Simulation summary

hydroxylated (-111) face of monoclinic-phase HfO2 with singly coordinated OH at 2.3 nm⁻² and bridging OH at 2.3 nm⁻², band of the Hf-O stretch of OH bonded to Hf (one mode per cell) at the reacting site before the step O-H* + O-Hf(OH)3* → (O)2Hf(OH)2* + H2O (earlier: HfCl4 binds at O-H and loses Cl as HCl, then H2O replaces the grafted group's Cl with OH, releasing HCl (three times)), simulation cell of 1.3 nm²
functional: rev-vdW-DF2
remark: not checked against measurements
infrared intensity (per cell, field normal to the surface): 3.7 km/mol

gas-phase oxidative addition Ru(Me-amd)2(CO) + HI → RuH(Me-amd)2I(CO), Me-amd: N,N'-dimethylacetamidinate
functional: PBE0-D3(BJ)//ωB97X-D3(BJ)
remark: the same calculation in ωB97M-V missed its lab check on activation energies
transition-state enthalpy at 298 K (relative to the separated reactants, singlet path, step 2 of 2): -69.0 kJ/mol